DFT results

| Compound | Symmetry | Case | Theory | Remark | Substitution energy [eV] |
|---|---|---|---|---|---|
| FeSi | Pm-3m, no. 221 | Pb<sub>Si</sub>, 1 of 16 replaced | GGA-PBEsol | - | 5.3 |
| Ba3Ga2Al3 | P63/mmc | In substituting for Ga, 1 in 8 | PET-OMAD-S (machine-learned potential) | - | 0.1 |
| orthorhombic PtSi | Pnma | Ag substituting for Pt, 1 in 16 | HSE | - | 2.8 |
| BaAgTeF | P4/nmm, no. 129 | Zn<sub>Ag</sub>, 1 of 8 replaced | r2SCAN+rVV10 | - | 1.3 |
| La<sub>2</sub>PdAgSb<sub>4</sub> | P-4m2, no. 115 | Li<sub>Pd</sub>, 1 of 4 replaced | GGA-PBEsol | - | -0.3 |
| L12 Pt<sub>3</sub>Ag | - | Sr<sub>Ag</sub>, 1 of 8 replaced | rMS-RPBEl | doubtful: it includes the strain energy of another functional's geometry | -0.1 |
| KHBr<sub>2</sub> | I4/mcm, no. 140 | Cl<sub>Br</sub>, 1 of 16 replaced | PET-OMat-S (machine-learned potential) | - | -0.5 |
| ScPdSi | Pnma | Sn substituting for Si, 1 in 8 | r2SCAN+SOC | doubtful: it includes the strain energy of another functional's geometry | 0.7 |
| A15 Cr<sub>3</sub>Ir | - | W<sub>Ir</sub>, 1 of 8 replaced | r2SCAN+rVV10 | - | 0.8 |
| YbHg<sub>2</sub> | P6/mmm, no. 191 | Sc<sub>Yb</sub>, 1 of 12 replaced | GGA-PBEsol | - | 0.5 |
| α-Si<sub>3</sub>N<sub>4</sub> | - | Re<sub>Si</sub> (site 1 of 2), 1 of 12 replaced | BLYP | doubtful: it includes the strain energy of another functional's geometry | 5.1 |
| In<sub>4</sub>Al<sub>3</sub>PAs<sub>6</sub> | R3m, no. 160 | Sn<sub>In</sub> (site 1 of 4), 1 of 12 replaced | HSE | doubtful: it includes the strain energy of another functional's geometry | 1.5 |
| KInCl3 | R3 | Ga substituting for In (site 1 of 2), 1 in 8 | r²SCAN | - | 0.4 |
| Hg<sub>5</sub>ZnS<sub>3</sub>Se<sub>3</sub> | P3m1, no. 156 | Cl<sub>S</sub> (site 3 of 3), 1 of 9 replaced | HSE | doubtful | -0.1 |
| Ge<sub>4</sub>S<sub>2</sub>SeTe | Cc, no. 9 | Sb<sub>Te</sub>, 1 of 4 replaced | r2SCAN+rVV10 | - | 1.0 |
| ZrPdAg | P4/nmm, no. 129 | W<sub>Zr</sub>, 1 of 8 replaced | GGA-PBEsol | doubtful | 1.2 |